[GGA-PBE] thallous tungstate in C2: calculated lowest direct bandgap = 3.68 eV
[HSE06] ordered AlOBr0.5Cl0.5 in Pm: calculated lowest direct bandgap = 4.76 eV
[r²SCAN+rVV10] plumbous chloride in P-62m: calculated lowest direct bandgap = 3.21 eV; vs measured: PbCl2 (orthorhombic, Pnma): band gap = 4.88 eV (298 K)
[HSE06] AlB4O6N in P6_3mc: calculated lowest direct bandgap = 9.22 eV
[HSE06] barium bismuth oxide in I4/m: calculated lowest direct bandgap = 1.85 eV
[GGA-PBE] SrSO4 in P21/m: calculated lowest direct bandgap = 5.81 eV
[r²SCAN] CsCu2I2Br in Cmcm: calculated lowest direct bandgap = 2.12 eV
[r²SCAN] CdCo2Mn3O8 in C2/m: calculated lowest direct bandgap = 0.51 eV